Computed values

With r²SCAN, we obtain for CuIn<sub>2</sub>SeS<sub>3</sub> (space group P1, no. 1) a √⟨u²⟩ per Cartesian component for Cu at 298 K of 0.134 angstrom, a √⟨u²⟩ per Cartesian component for In at 298 K of 0.127 angstrom, a √⟨u²⟩ per Cartesian component for Se at 298 K of 0.125 angstrom and a √⟨u²⟩ per Cartesian component for S at 298 K of 0.127 angstrom.
Calculations on ordered Cd<sub>0.5</sub>Zn<sub>0.5</sub>Te (space group Cm, no. 8) with r2SCAN+rVV10 yield a √⟨u²⟩ per Cartesian component for Cd at 298 K of 0.148 angstrom, a √⟨u²⟩ per Cartesian component for Zn at 298 K of 0.136 angstrom and a √⟨u²⟩ per Cartesian component for Te at 298 K of 0.122 angstrom.
Calculations on AgZnInTe<sub>3</sub> (space group Cm, no. 8) with r2SCAN+rVV10 yield a √⟨u²⟩ per Cartesian component for Ag at 298 K of 0.176 angstrom, a √⟨u²⟩ per Cartesian component for Zn at 298 K of 0.142 angstrom, a √⟨u²⟩ per Cartesian component for In at 298 K of 0.133 angstrom and a √⟨u²⟩ per Cartesian component for Te at 298 K of 0.129 angstrom.
Calculations on MgZn<sub>2</sub>O<sub>3</sub> (space group Cc, no. 9) with r²SCAN yield a √⟨u²⟩ per Cartesian component for Mg at 298 K of 0.080 angstrom, a √⟨u²⟩ per Cartesian component for Zn at 298 K of 0.084 angstrom and a √⟨u²⟩ per Cartesian component for O at 298 K of 0.082 angstrom.
With r²SCAN, we obtain for BiAlO<sub>3</sub> (space group Pmc2<sub>1</sub>, no. 26) a √⟨u²⟩ per Cartesian component for Bi at 298 K of 0.078 angstrom, a √⟨u²⟩ per Cartesian component for Al at 298 K of 0.065 angstrom and a √⟨u²⟩ per Cartesian component for O at 298 K of 0.079 angstrom.
With r²SCAN, we obtain for MnRhTiS<sub>4</sub> (space group Cm, no. 8) a √⟨u²⟩ per Cartesian component for Mn at 298 K of 0.100 angstrom, a √⟨u²⟩ per Cartesian component for Rh at 298 K of 0.079 angstrom, a √⟨u²⟩ per Cartesian component for Ti at 298 K of 0.084 angstrom and a √⟨u²⟩ per Cartesian component for S at 298 K of 0.084 angstrom.
With r²SCAN, we obtain for AgCu<sub>2</sub>MnS<sub>4</sub> (space group I-42m, no. 121) a √⟨u²⟩ per Cartesian component for Ag at 298 K of 0.166 angstrom, a √⟨u²⟩ per Cartesian component for Cu at 298 K of 0.141 angstrom, a √⟨u²⟩ per Cartesian component for Mn at 298 K of 0.117 angstrom and a √⟨u²⟩ per Cartesian component for S at 298 K of 0.127 angstrom.
Calculations on CuAu-ordered Ga<sub>0.5</sub>Al<sub>0.5</sub>N with r²SCAN yield a √⟨u²⟩ per Cartesian component for Ga at 298 K of 0.056 angstrom, a √⟨u²⟩ per Cartesian component for Al at 298 K of 0.056 angstrom and a √⟨u²⟩ per Cartesian component for N at 298 K of 0.060 angstrom.
Calculations on AgZn<sub>2</sub>MnSe<sub>4</sub> (space group I-42m, no. 121) with r²SCAN yield a √⟨u²⟩ per Cartesian component for Ag at 298 K of 0.165 angstrom, a √⟨u²⟩ per Cartesian component for Zn at 298 K of 0.137 angstrom, a √⟨u²⟩ per Cartesian component for Mn at 298 K of 0.130 angstrom and a √⟨u²⟩ per Cartesian component for Se at 298 K of 0.126 angstrom.
With r²SCAN, we obtain for EuIrSi<sub>3</sub> (space group I4mm, no. 107) a √⟨u²⟩ per Cartesian component for Eu at 298 K of 0.074 angstrom, a √⟨u²⟩ per Cartesian component for Ir at 298 K of 0.059 angstrom and a √⟨u²⟩ per Cartesian component for Si at 298 K of 0.082 angstrom.
Calculations on Gd<sub>2</sub>CF<sub>2</sub> (space group P-3m1, no. 164) with r²SCAN yield a √⟨u²⟩ per Cartesian component for Gd at 298 K of 0.066 angstrom, a √⟨u²⟩ per Cartesian component for C at 298 K of 0.079 angstrom and a √⟨u²⟩ per Cartesian component for F at 298 K of 0.089 angstrom.
With r2SCAN+rVV10, we obtain for HgO (space group P3<sub>2</sub>21, no. 154) a √⟨u²⟩ per Cartesian component for Hg at 298 K of 0.127 angstrom and a √⟨u²⟩ per Cartesian component for O at 298 K of 0.144 angstrom.
Calculations on Ti<sub>3</sub>TaC<sub>4</sub> (space group Cmmm, no. 65) with r²SCAN yield a √⟨u²⟩ per Cartesian component for Ti at 298 K of 0.052 angstrom, a √⟨u²⟩ per Cartesian component for Ta at 298 K of 0.047 angstrom and a √⟨u²⟩ per Cartesian component for C at 298 K of 0.056 angstrom.
Calculations on MnAl<sub>2</sub>Se<sub>2</sub>S<sub>2</sub> (space group C2, no. 5) with r²SCAN yield a √⟨u²⟩ per Cartesian component for Mn at 298 K of 0.116 angstrom, a √⟨u²⟩ per Cartesian component for Al at 298 K of 0.101 angstrom, a √⟨u²⟩ per Cartesian component for Se at 298 K of 0.105 angstrom and a √⟨u²⟩ per Cartesian component for S at 298 K of 0.105 angstrom.
Calculations on LiVO<sub>2</sub>(TeO<sub>3</sub>) (space group P2<sub>1</sub>2<sub>1</sub>2<sub>1</sub>, no. 19) with r²SCAN yield a √⟨u²⟩ per Cartesian component for Li at 298 K of 0.132 angstrom, a √⟨u²⟩ per Cartesian component for V at 298 K of 0.081 angstrom, a √⟨u²⟩ per Cartesian component for Te at 298 K of 0.081 angstrom and a √⟨u²⟩ per Cartesian component for O at 298 K of 0.110 angstrom.
With r²SCAN, we obtain for InAl<sub>4</sub>S<sub>7</sub> (space group Pmn2<sub>1</sub>, no. 31) a √⟨u²⟩ per Cartesian component for In at 298 K of 0.143 angstrom, a √⟨u²⟩ per Cartesian component for Al at 298 K of 0.104 angstrom and a √⟨u²⟩ per Cartesian component for S at 298 K of 0.117 angstrom.
Calculations on CuZn<sub>2</sub>MnS<sub>4</sub> (space group I-42m, no. 121) with r²SCAN yield a √⟨u²⟩ per Cartesian component for Cu at 298 K of 0.119 angstrom, a √⟨u²⟩ per Cartesian component for Zn at 298 K of 0.113 angstrom, a √⟨u²⟩ per Cartesian component for Mn at 298 K of 0.108 angstrom and a √⟨u²⟩ per Cartesian component for S at 298 K of 0.103 angstrom.
Calculations on KTlHgSnTe4 (space group I222) with r2SCAN+rVV10 yield a √⟨u²⟩ per Cartesian component for K at 298 K of 0.154 angstrom, a √⟨u²⟩ per Cartesian component for Tl at 298 K of 0.201 angstrom, a √⟨u²⟩ per Cartesian component for Hg at 298 K of 0.170 angstrom, a √⟨u²⟩ per Cartesian component for Sn at 298 K of 0.122 angstrom and a √⟨u²⟩ per Cartesian component for Te at 298 K of 0.129 angstrom.
Calculations on Ba2YGaTe5 (space group Cmc21) with r2SCAN+rVV10 yield a √⟨u²⟩ per Cartesian component for Ba at 298 K of 0.120 angstrom, a √⟨u²⟩ per Cartesian component for Y at 298 K of 0.110 angstrom, a √⟨u²⟩ per Cartesian component for Ga at 298 K of 0.122 angstrom and a √⟨u²⟩ per Cartesian component for Te at 298 K of 0.115 angstrom.
Calculations on alpha-LiIO<sub>3</sub> with r²SCAN yield a √⟨u²⟩ per Cartesian component for Li at 298 K of 0.132 angstrom, a √⟨u²⟩ per Cartesian component for I at 298 K of 0.088 angstrom and a √⟨u²⟩ per Cartesian component for O at 298 K of 0.116 angstrom.
Calculations on SrGa<sub>2</sub>As<sub>2</sub>O<sub>7</sub> (space group R32, no. 155) with r²SCAN yield a √⟨u²⟩ per Cartesian component for Sr at 298 K of 0.105 angstrom, a √⟨u²⟩ per Cartesian component for Ga at 298 K of 0.096 angstrom, a √⟨u²⟩ per Cartesian component for As at 298 K of 0.099 angstrom and a √⟨u²⟩ per Cartesian component for O at 298 K of 0.141 angstrom.
Calculations on Ag2Ga2Te3S (space group C2) with r2SCAN+rVV10 yield a √⟨u²⟩ per Cartesian component for Ag at 298 K of 0.175 angstrom, a √⟨u²⟩ per Cartesian component for Ga at 298 K of 0.119 angstrom, a √⟨u²⟩ per Cartesian component for Te at 298 K of 0.123 angstrom and a √⟨u²⟩ per Cartesian component for S at 298 K of 0.122 angstrom.
With r2SCAN+rVV10, we obtain for MnInAlSe<sub>4</sub> (space group I-4, no. 82) a √⟨u²⟩ per Cartesian component for Mn at 298 K of 0.124 angstrom, a √⟨u²⟩ per Cartesian component for In at 298 K of 0.116 angstrom, a √⟨u²⟩ per Cartesian component for Al at 298 K of 0.115 angstrom and a √⟨u²⟩ per Cartesian component for Se at 298 K of 0.116 angstrom.
With r2SCAN+rVV10, we obtain for ZnAl<sub>2</sub>Te<sub>2</sub>Se<sub>2</sub> (space group C2, no. 5) a √⟨u²⟩ per Cartesian component for Zn at 298 K of 0.120 angstrom, a √⟨u²⟩ per Cartesian component for Al at 298 K of 0.105 angstrom, a √⟨u²⟩ per Cartesian component for Te at 298 K of 0.103 angstrom and a √⟨u²⟩ per Cartesian component for Se at 298 K of 0.105 angstrom.